Simulation summary

Within r²SCAN, cubic Sn2Ti6C in Fm-3m is found to have a Bader partial charge averaged over Ti sites of 0.95 e, a Bader partial charge averaged over Sn sites of -1.72 e and a Bader partial charge averaged over C sites of -2.23 e.
Ti5Ir3 in P63/mcm was studied in r²SCAN, where its Bader partial charge averaged over Ti sites equals 1.31 e and its Bader partial charge averaged over Ir sites equals -2.19 e.
Within r²SCAN, tetragonal In8NiMg2 in P4/mmm is found to have a Bader partial charge averaged over Mg sites of 1.46 e, a Bader partial charge averaged over Ni sites of -0.50 e and a Bader partial charge averaged over In sites of -0.30 e.
LaIrAl11 in C2/m was studied in r²SCAN, where its Bader partial charge averaged over La sites equals 1.28 e, its Bader partial charge averaged over Ir sites equals -5.11 e and its Bader partial charge averaged over Al sites equals 0.35 e.
Within r²SCAN+rVV10, Rb4In2S5 in P-1 is found to have a Bader partial charge averaged over Rb sites of 0.82 e, a Bader partial charge averaged over In sites of 1.28 e and a Bader partial charge averaged over S sites of -1.16 e.
Within r²SCAN, rhombohedral Rh8LaCa3 in R3m is found to have a Bader partial charge averaged over Ca sites of 1.34 e, a Bader partial charge averaged over La sites of 1.43 e and a Bader partial charge averaged over Rh sites of -0.68 e.
CrI2Cl in C2/m was studied in r²SCAN+U+rVV10, where its Bader partial charge averaged over Cr sites equals 1.38 e, its Bader partial charge averaged over I sites equals -0.38 e and its Bader partial charge averaged over Cl sites equals -0.62 e.
cubic RuNaCs2F6 in Fm-3m was studied in r²SCAN, where its Bader partial charge averaged over Cs sites equals 0.92 e, its Bader partial charge averaged over Na sites equals 0.92 e, its Bader partial charge averaged over Ru sites equals 1.77 e and its Bader partial charge averaged over F sites equals -0.75 e.
Within r²SCAN, tetragonal VTi4N4 in I4/m is found to have a Bader partial charge averaged over Ti sites of 1.65 e, a Bader partial charge averaged over V sites of 0.84 e and a Bader partial charge averaged over N sites of -1.86 e.
hexagonal FeMn3Nb2 in P63/mmc was studied in r²SCAN, where its Bader partial charge averaged over Nb sites equals 0.76 e, its Bader partial charge averaged over Mn sites equals -0.31 e and its Bader partial charge averaged over Fe sites equals -0.60 e.
Within r²SCAN, hexagonal PbAgLa in P63mc is found to have a Bader partial charge averaged over La sites of 1.49 e, a Bader partial charge averaged over Ag sites of -0.61 e and a Bader partial charge averaged over Pb sites of -0.87 e.
Within r²SCAN+rVV10, La5CoSb2 in Pbam is found to have a Bader partial charge averaged over La sites of 1.07 e, a Bader partial charge averaged over Co sites of -1.81 e and a Bader partial charge averaged over Sb sites of -1.77 e.